MACE-MPA-0 (machine-learned potential) run on TaTiN₂ in Imm2, No. 44, Imm2 order with 75% unlike pairs finished: energy relative to the Imm2 order with 62% unlike pairs = 9.177 meV/atom